MnTi$_{6}$C$_{3}$O$_{6}$ (P-31m); DFT (r2SCAN); E$_{form}$: -2.19 eV/atom
Ba$_{3}$LaB$_{24}$ (Im-3m); DFT (r2SCAN); E$_{form}$: -0.54 eV/atom
Sn$_{2}$Te$_{5}$ (R-3m); r²SCAN+rVV10; E$_{form}$: -0.14 eV/atom
LiAc2AgO4 (P4/mmm); r²SCANh; E$_{form}$: -2.60 eV/atom
Rh$_{2}$PtBi$_{2}$Sb (P6$_{3}$/mmc); r²SCAN+rVV10; E$_{form}$: -0.30 eV/atom
GaNb4S9 (P3m1); r²SCAN+rVV10; E$_{form}$: -0.99 eV/atom
Cs$_{2}$Sc$_{4}$O$_{7}$ (C2/m); r²SCAN+rVV10; E$_{form}$: -3.34 eV/atom
Ba$_{2}$BiO$_{4}$ (I4/mmm); DFT (r2SCAN); E$_{form}$: -2.19 eV/atom